Calculated properties

compound & symmetry & case & theory & remark & surface formation energy [J m-2] & observed \\
\hline
Rh & Fm$\bar{3}$m & (111) facet, 8.7 Å film & GGA-PBEsol & - & 2.47 & - \\
Ge$_2$Sb$_2$Te$_5$ & Cm & (010) facet, 12.0 Å film & AM05 & doubtful: it includes the strain energy of another functional's geometry & 0.16 & - \\
B2 RuTi & Pm-3m & (110) surface, 8.6 Å film & PET-OMat-S (machine-learned potential) & - & 2.52 & - \\
NiCuAl & P3m1 & (11-20) surface, 6.7 Å film & PET-OMat-S (machine-learned potential) & - & 1.51 & - \\
PtCo & C2/m & (001) facet, 17.7 Å film & GGA-PBEsol & - & 2.35 & - \\
Te & Pm$\bar{3}$m & (001) facet, 16.0 Å film & GGA-PBE & - & 0.16 & - \\
Ga$_3$Fe & P4$_2$/mnm & (001) facet, 13.2 Å film & GGA-PBEsol & doubtful: it includes the strain energy of another functional's geometry & 1.99 & - \\
NiPdGeSi & Pmm2 & (110) facet, 7.0 Å film & GGA-PBE & - & 0.77 & - \\
CuNiTi & I4mm & (110) facet, 10.8 Å film & DFT-LDA & - & 2.12 & - \\
Al$_3$Co & Pm$\bar{3}$m & (111) facet, 10.9 Å film & GGA-PBE & doubtful: it includes the strain energy of another functional's geometry & 0.76 & - \\
NiTeSe & P3m1 & (11$\bar{2}$0) facet, 9.2 Å film & r2SCAN+rVV10 & doubtful: it includes the strain energy of another functional's geometry & 0.85 & - \\
Pd$_2$Co$_3$ & C2/m & (001) facet, 4.1 Å film & MEAM (force field) & - & 2.24 & - \\
dhcp Ag & - & (0001) facet, 7.0 Å film & PBE+D4 & doubtful: it includes the strain energy of another functional's geometry & 1.29 & Ag (Fm-3m): mean surface energy = 1.14 J/m² (crystal-vapor) \\
SnCuMn$_2$ & Ama2 & (100) facet, 8.6 Å film & DFT-LDA & doubtful: it includes the strain energy of another functional's geometry & 1.49 & - \\
AlIn$_2$Cu$_3$O$_6$ & C2/m & (100) facet, 14.3 Å film & DFT-LDA & doubtful: it includes the strain energy of another functional's geometry & 2.10 & - \\
ordered Sb$_2$Se$_{0.5}$Te$_{2.5}$ & Cm & (010) facet, 8.5 Å film & GGA-PBEsol & - & 0.37 & - \\